Crystal; Space group; System; Theory; Remark; Result
HfO6SnZr; P3m1; -; MACE-MPA-0 (machine-learned potential); -; "elastic stiffness constant C44 167.1 GPa; VRH Poisson's ratio 0.328; longitudinal sound speed in the polycrystalline material 6.777 km s⁻¹; transverse acoustic velocity vT in polycrystalline form 3.431 km s⁻¹; elastic Debye temperature θD 512.4 K"
CuNCO; P21/m; +1.5% biaxial strain in the (001) plane, other dimensions held; r²SCAN+D3(BJ); doubtful; electron effective mass m* 1.59 m_0